Ti6TeSe [Pm-3] by RPA@r2SCAN → ΔE_mix vs. Pm-3n Ti3Te and Pm-3n Ti3Se 12.08 meV/atom